- a-BeHfO3 on 4H-SiC: r²SCAN with hybrid band edges (remark: a learned potential made the glass) hole barrier 2.231 eV
- a-Ti0.9B0.1O1.42N0.35 on GaN: r²SCAN with hybrid band edges (remark: a learned potential made the glass) hole barrier 0.056 eV
- interface between crystalline Nb and a-HfO2, with 2 O/nm² at the interface: r²SCAN with HSE06 band edges (remark: a learned potential made the glass; doubtful) hole barrier 4.224 eV
- Sb3Ir on amorphous HfO2: r²SCAN with HSE06 band edges (remark: a learned potential made the glass; doubtful) hole barrier 3.185 eV
- a-Ti0.9Ga0.1O1.95 on 4H-SiC: r²SCAN with hybrid band edges (remark: a learned potential made the glass) hole barrier 1.964 eV
- interface between NbZr and a-SiO2: r²SCAN with HSE06 band edges (remark: a learned potential made the glass; doubtful) hole barrier 5.432 eV
- Zr3Co on amorphous HfO2: r²SCAN with HSE06 band edges (remark: a learned potential made the glass; doubtful) hole barrier 4.361 eV
- interface between MgPt and a-SiO2: r²SCAN with HSE06 band edges (remark: a learned potential made the glass; doubtful) hole barrier 5.818 eV
- interface between crystalline Hf3TaN4 and a-HfO2, with 7 O/nm² at the interface: r²SCAN with HSE06 band edges (remark: a learned potential made the glass; doubtful) hole barrier 3.837 eV
- interface between crystalline Ta3V and a-HfO2, with 4.5 O/nm² at the interface: r²SCAN with HSE06 band edges (remark: a learned potential made the glass; doubtful) hole barrier 3.926 eV
- interface between Fe3Si and a-ZrO2: r²SCAN with HSE06 band edges (remark: a learned potential made the glass; doubtful) hole barrier 3.644 eV
- crystalline HfTaN2 on amorphous ZrO2 with 4.5 O/nm² between them: r²SCAN with HSE06 band edges (remark: a learned potential made the glass; doubtful) hole barrier 3.774 eV